DFT results

Calculations on (di-sec-butylamino)silane adsorbed on hydroxylated α-Al2O3(0001), with 15.3 bridging OH per nm² (intact molecule, surface coverage 0.73 nm^-2) with r²SCAN+rVV10 yield a net Bader charge of the adsorbate of 0.00 e and an adsorbate-induced shift of the vacuum level of 0.32 eV.
Calculations on adsorbed SiBrCl on Si-terminated tetragonal MoSi₂(112) with rev-vdW-DF2 yield a net Bader charge of the adsorbate of -0.13 e, a work function shift on adsorption at 1 adsorbate per 1.24 nm² of 0.34 eV and an ω_max of the adsorbate (harmonic) of 491 cm-1.
Calculations on NH₃ on F/Ir(111) at an F precoverage of 7.8 atoms/nm² (surface cell area 1.03 nm²) with rev-vdW-DF2 yield a net Bader charge of the adsorbate of 0.39 e, a work function change upon adsorption, ΔΦ of -0.65 eV and an ω_max of the adsorbate (harmonic) of 3282 cm-1.
Calculations on RhO_ads on rhodium (211) with rev-vdW-DF2 yield a net Bader charge of the adsorbate of -0.51 e, a work function shift on adsorption at 1 adsorbate per 1.07 nm² of 0.15 eV and an ω_max of the adsorbate (harmonic) of 515 cm-1.
Calculations on H₂O on O/Mo(110) at an O precoverage of 8.0 atoms/nm² (surface cell area 1.12 nm²) with rev-vdW-DF2 yield a net Bader charge of the adsorbate of 0.06 e, a work function change upon adsorption, ΔΦ of -0.44 eV and an ω_max of the adsorbate (harmonic) of 3538 cm-1.
With r²SCAN+rVV10, we obtain for TiCl₄ on (1×1)-H/Co(0001), H at fcc sites (intact molecule, surface coverage 1.19 nm^-2) a net Bader charge of the adsorbate of -0.06 e, an adsorption-induced work function change of 0.12 eV and an adsorbate spin magnetic moment from Hirshfeld partitioning (absolute value) of 0.00 Bohr magnetons.
Calculations on NiCp2 adsorbed on Ni/Si-terminated NiSi(111) precovered with 2.6 Si per nm² (surface cell area 1.54 nm²) with rev-vdW-DF2 yield a net Bader charge of the adsorbate of -1.01 e, a work function change upon adsorption, ΔΦ of -0.46 eV and an ω_max of the adsorbate (harmonic) of 3158 cm-1.
Calculations on WF6 adsorbed on hydroxylated bixbyite In2O3(111), with 3.4 bridging OH per nm² (coverage 0.56 per nm², intact) with r²SCAN+rVV10 (remark: at best metastable, as a reacted form is lower in r2SCAN+rVV10; a bond of the surface opens) yield a net Bader charge of the adsorbate of -0.52 e and an adsorbate-induced shift of the vacuum level of 0.93 eV.
With rev-vdW-DF2, we obtain for CH₂NC(CH₃)NCH adsorbed on the Al/Co-terminated CoAl(110) surface a net Bader charge of the adsorbate of -1.53 e, a work function shift on adsorption at 1 adsorbate per 0.91 nm² of -1.05 eV and an ω_max of the adsorbate (harmonic) of 3040 cm-1.
Calculations on atomic O adsorbed on β-Si3N4(0001) with 6.0 F and 6.0 NH per nm² (areal density of adsorbates: 0.67 nm⁻²) with r²SCAN+rVV10 (remark: a bond of the surface opens) yield a net Bader charge of the adsorbate of -1.00 e, an adsorbate-induced shift of the vacuum level of 0.12 eV and an adsorbate spin magnetic moment from Hirshfeld partitioning (absolute value) of 0.00 Bohr magnetons.
With rev-vdW-DF2, we obtain for CH3C(CH)CH adsorbed on Al/Ir-terminated IrAl(110) a net Bader charge of the adsorbate of -0.35 e, a work function shift on adsorption at 1 adsorbate per 1.02 nm² of -0.54 eV and an ω_max of the adsorbate (harmonic) of 3018 cm-1.
Calculations on WCl₅ adsorbed on the hydroxylated (101̄0) surface of wurtzite ZnO carrying 3.0 terminal OH, 3.0 bridging OH and 3.0 H₂O per nm² (intact molecule, surface coverage 0.75 nm^-2) with r²SCAN+rVV10 (remark: a bond of the surface opens) yield a net Bader charge of the adsorbate of -0.53 e, an adsorbate-induced shift of the vacuum level of 1.41 eV and an adsorbate spin magnetic moment from Hirshfeld partitioning (absolute value) of 1.01 Bohr magnetons.